First-principles data

r2SCAN shifted to the HSE06 gap gives KNa₃RuO₅ [C2/m] a refractive index at 589 nm for light polarized along b of 1.96, a refractive index along c* at a wavelength of 589 nm of 1.96 and a refractive index along the a axis at 589 nm of 2.35.
r2SCAN+rVV10 shifted to the HSE06 gap predicts that C₂H₃O₇PU [P2₁/c] has an index of refraction at 589 nm approximately perpendicular to the bc-plane of 1.70, a refractive index at 589 nm for light polarized along b of 1.71 and a 589 nm refractive index for polarization 5° off the c-axis of 1.80.
r2SCAN+rVV10 shifted to the HSE06 gap predicts that KAgPuCl6 [P-31c] has an ordinary refractive index at 589 nm of 2.04 and a refractive index along the c axis at 589 nm of 1.84.
r2SCAN shifted to the HSE06 gap predicts that Ba8Bi4O17 [I4mm] has an ordinary refractive index at 589 nm of 2.40 and a refractive index along the c axis at 589 nm of 2.35.